First-principles data

DFT-r2SCAN predicts that SrZr$_{3}$O$_{4}$F$_{6}$ [Fm$\bar{3}$m, no. 225] has an averaged Sr self-IFC of 80 N/m, an averaged Zr self-IFC of 389 N/m, an averaged O self-IFC of 236 N/m and an averaged F self-IFC of 115 N/m.